1. Ga5Ba2Ge3 (space group Ibam, No. 72): DFT (r2SCAN) DOS(E_F) 0.28 per eV per atom
2. Sn2Pt2Ba (space group C2/m, No. 12): DFT (r2SCAN) reflectivity at 450 nm 38 %, reflectivity at 550 nm 48 %, reflectivity at 633 nm 56 %, reflectivity at 650 nm 56 %